According to HSE06, a Sn-for-As substitution in Al$_8$SbAs$_7$ (space group F$\bar{4}$3m) (an ordered alloy, on the 24g site with 4 Al neighbours at a mean 2.47 Å) (remark: not checked against measurements) has an ε(+1/0) − E$_v$ of 0.28 eV, an E$_c$ − ε(+1/0) of 1.38 eV, an ε(0/-1) − E$_v$ of 0.76 eV and an E$_c$ − ε(0/-1) of 0.91 eV. According to HSE06, In on P's site near the interface of Al2O3 on In-terminated InP(001) (7.8 Å into the InP from interface 2, the lower cation-terminated (001) face of InP against Al2O3, at a site bonded to 4 In) (remark: one site in one model; a metastable level; includes a wider rearrangement of the stack; its depth differs with its charge; this method missed its lab check; includes rebonding) has a vertical transition level relative to the valence band maximum of InP, q = +4 → +3 of 0.77 eV, a structural relaxation energy after vertical charging, q = +4 to q = +3 of 0.51 eV, a vertical transition level relative to the valence band maximum of InP, q = +3 → +4 of -0.26 eV, a structural relaxation energy after vertical charging, q = +3 to q = +4 of 0.53 eV and a 1D configuration coordinate offset ΔQ, charge states +4/+3 of 7.1 amu^½ Å. According to rev-vdW-DF2//r²SCAN+rVV10, the reaction Zr* + 4 F* + 2 N2H4(g) → ZrF4(N2H4)2(g) at the added Zr atom (originally bonded to 6 F) on β-ZrF$_4$(100) bearing one additional ZrF$_4$ unit (1.54 nm² cell) (remark: not checked against measurements) has an overall energy of reaction per atom etched of -0.64 eV. At the harmonic transition-state theory on r²SCAN+rVV10//rev-vdW-DF2 level, the reaction cyclo[CCHCH2CHCCHCH2CH]* + O* → cyclo[CCCH2CHCCHCH2CH]* + OH* on Pt(111) (remark: the same calculation in rev-vdW-DF2 missed its lab check on barriers) shows a base-10 logarithm of the per-site forward rate constant in s⁻¹ at 200 °C and unit coverages of -2.5, a base-10 logarithm of the per-site forward rate constant in s⁻¹ at 300 °C and unit coverages of 0.3, a base-10 logarithm of the per-site forward rate constant in s⁻¹ at 400 °C and unit coverages of 2.3 and a log10 of the reverse rate constant in s⁻¹ at 300 °C, per site at unit coverages of 1.5. According to r2SCAN, an O vacancy with added 2 H near the interface of SiO2 on Si(001) (model 2) (0.8 Å into the Si from interface 1) (remark: one site in one model; this method missed its lab check) has a bond length Si-H (q = 0) of 1.501 Å, a silicon–hydrogen harmonic stretching wavenumber, charge state 0 of 2030 1/cm, an anharmonic ν(Si-H), q = 0 of 1935 1/cm, a harmonic Si–²H stretching frequency, charge state 0 of 1461 1/cm and a ν$_{anh}$(Si-D), charge 0 of 1412 1/cm. According to HSE06 on r²SCAN geometries, an interstitial Ni in OSG (SiCOH) (a quarter of bridging linkages CH$_2$) (charge +1, mean over cells) (remark: not checked against measurements; the glass is a bond-switching model; an electronic state is unsure) has an effective migration barrier over 10 Å, measured from the lowest site of 0.86 eV. According to PBEsol (partly with r²SCAN force constants) + T-matrix and Boltzmann transport, a Bi-for-Si substitution in beta-trisilicon tetranitride (space group P6$_3$/m) (charge -1, Bi relaxed off the site, like an interstitial beside a vacancy, no free-carrier scattering, 1e20 defects/cm³, averaged over directions) (remark: the same calculation in r2SCAN missed its lab check on dopants that give free carriers; the defect's scattering is probably a little low; this method makes the pure crystal's conductivity far too high) has a thermal conductivity (lattice part, 200 K) of 51.3 W/mK, a thermal conductivity (lattice part, 400 K) of 38.0 W/mK and a thermal conductivity (lattice part, 600 K) of 30.2 W/mK. At the HSE06-D3(BJ)//r²SCAN+rVV10 level, the reaction HfH4* → Hf vacancy + HfH4(g) at a top Hf atom (originally bonded to 6 F; already out on the surface, 6.3 Å from its lattice site) on fluorinated monoclinic HfO2(-111), with 18.3 F per nm² (in a rebuilt form of the surface, 1.31 nm² cell) (remark: not checked against measurements; the last uptake includes an O atom's return to its site; the surface has many rebuilt forms, and lower ones may exist; the surface is metastable, as it has a lower form) shows a desorption energy of the volatile etch product of 4.15 eV. According to r²SCAN+rVV10, Co/Re(2 ML)/Ru(0001) (single adatom, pseudomorphic film) (remark: not checked against measurements; the added element's arrangement is assumed) has a lowest hopping diffusion barrier of 0.161 eV. At the r²SCAN ΔSCF on r²SCAN+rVV10 geometries level, an N atom (in C4H12N2Zr; bonded to 2 C and Zr) of the adsorbed product of the step O-H* + O-Zr(NMe2)3* → (O)2Zr(NMe2)2* + HNMe2 (earlier: Zr(NMe2)4 binds at O-H and loses NMe2 as HNMe2) on am-InGaZnO$_4$ with a surface OH concentration of 6.9 per nm² (coverage 0.86 per nm²) (remark: its lab check passed, but had no case like this; one small patch, and a learned potential made the glass; the surface is metastable, as it has a lower form; the product may have lower forms) shows a N 1s binding energy (referenced to the vacuum level of the adsorbate-free surface, calibrated to one measured line) of 402.22 eV. According to LDA, tetragonal (P42/nmc) HfO2 with La on 3.12% of the cation sites, Y on 3.12% of the cation sites and compensating vacancies on 1.56% of the O sites (stress-free, one quasi-random Hf30LaYO63 cell) (remark: not checked against measurements; the tetragonal cell is distorted, and is tetragonal only on average) has a ⟨ε$_∞$⟩ of 5.14. At the r²SCAN on HSE06 geometries level, a Hf-for-Al substitution adjacent to an O interstitial in alpha-aluminum(III) oxide (charge 0, spin 1/2, about C1 symmetry, nucleus: Al with 6 O at 1.84 to 2.00 Å, 1.84 Å from the atom with the most spin) (remark: this charge is never the stable one) shows a quadrupole coupling constant C$_Q$(²⁷Al) of 4.13 MHz and a Voronoi atomic spin population ρ of -0.007 electrons. According to r²SCAN with semicore states, an O atom (bonded to 3 In and 1 Zn at 2.07 to 2.32 Å) in amorphous mixed oxide of indium, gallium and zinc in the atomic proportions 3:1:1 (defect-free, quenched sample 7) (remark: such values missed their lab check; a learned potential made the glass) has a NQCC C_Q for ¹⁷O of 2.39 MHz. At the r²SCAN+rVV10//rev-vdW-DF2 level, RhF$_2$ on Al/Rh-terminated RhAl(110) in the presence of preadsorbed chlorine (3.0 × 10¹⁴ atoms/cm²) (1.01 nm² cell) (remark: the same calculation in rev-vdW-DF2 missed its lab check on clean surfaces) shows a ΔE$_f$ (vs. Rh(s), HF(g), H$_2$(g)) of -0.45 eV and a change in adsorption energy relative to the clean surface (positive = weaker binding) of -0.07 eV. At the r²SCAN+rVV10 level, the reaction Sn* + 4 F* + HI(g) → Sn vacancy + SnF3I(g) + HF(g) at a top Sn atom (originally bonded to 5 O and 1 F) on fluorinated (110) face of rutile-phase SnO$_2$ carrying 9.3 fluorine atoms per square nanometer (1.29 nm² cell) (remark: this method missed its lab check on which materials etch; sensitive to the slab's thickness) shows an overall energy of reaction per atom etched of 5.21 eV. According to HSE06, an Al vacancy near the Si$_3$N$_4$/Al$_{0.25}$Ga$_{0.75}$N interface, polar faces of Al$_{0.25}$Ga$_{0.75}$N (5.8 Å into the Al0.25Ga0.75N from interface 1, the metal face, (0001), of Al0.25Ga0.75N against Si3N4, at a site bonded to 4 N) (remark: one site in one model; this method missed its lab check) has an effective electron correlation energy, U_eff, of the defect in charge state -1 of 0.08 eV.